{"formula": "Hf2NbCu", "sg": "#123", "xc": "r2SCAN meta-GGA", "colour CIELAB (L*)": 78, "colour CIELAB (a*)": 0.00, "colour CIELAB (b*)": 5, "colour CIELAB (C*)": 5}
{"formula": "VFeCoIr", "sg": "#47", "xc": "r2SCAN meta-GGA", "permittivity at 633 nm (ε1)": 11, "permittivity at 633 nm (ε2)": 51}
{"formula": "LaNiRhGe2", "sg": "#129", "xc": "r2SCAN meta-GGA", "mean Bader basin volume (La) [Å³]": 20.4, "mean Bader basin volume (Ni) [Å³]": 14.8, "mean Bader basin volume (Rh) [Å³]": 18.9, "mean Bader basin volume (Ge) [Å³]": 17.1}
{"formula": "Fr2Zn2S3", "sg": "C2/m", "xc": "r2SCAN+rVV10", "electron density of states mass [m_e]": 0.24, "effective density of conduction states at 300 K [per cm³]": 3e+18, "distance to the next conduction band [eV]": 0.97, "hole mass [m_e]": 1.7, "hole density of states mass [m_e]": 4.4, "effective density of valence states at 300 K [per cm³]": 2.4e+20}
{"formula": "Sc2MgIr3", "sg": "#65", "case": "193Ir Mössbauer parameters", "xc": "r2SCAN meta-GGA", "mean isomer shift against Ir metal [mm/s]": 0.68}
{"formula": "C8H12Cl2N4Zn", "sg": "P-1", "xc": "r2SCAN+rVV10", "electrons per atom (filled shells, Zn 3d)": 10, "band centre from the valence band top (filled shells, Zn 3d) [eV]": -4.55, "electrons per atom (filled shells, C 2p)": 2.8, "band centre from the valence band top (filled shells, C 2p) [eV]": -5.33, "electrons per atom (filled shells, N 2p)": 3.7, "band centre from the valence band top (filled shells, N 2p) [eV]": -4.40}
{"formula": "SrAu2GaAl", "sg": "#129", "xc": "r2SCAN meta-GGA", "bulk modulus [GPa]": 80}
{"formula": "Ba8Au2O", "sg": "#12", "xc": "r2SCAN+rVV10", "states at Fermi level with spin-orbit coupling [per eV per atom]": 0.67}
{"formula": "Mn4RhS8", "sg": "C2/m", "xc": "r2SCAN meta-GGA", "largest spin moment within a sphere [μB]": 3.63}
{"formula": "BaAgZn3", "sg": "Fmm2", "xc": "r2SCAN meta-GGA", "states at the Fermi level [per eV per atom]": 0.51}
{"formula": "Ca2NiNb2O8", "sg": "#15", "xc": "r2SCAN+U", "mean Bader charge (Ca) [e]": 1.58, "mean Bader charge (Ni) [e]": 1.40, "mean Bader charge (Nb) [e]": 2.80, "mean Bader charge (O) [e]": -1.27}
{"formula": "Ag3Mg2USe6", "sg": "#12", "xc": "HSE06 hybrid DFT", "calculated least direct gap [eV]": 1.53}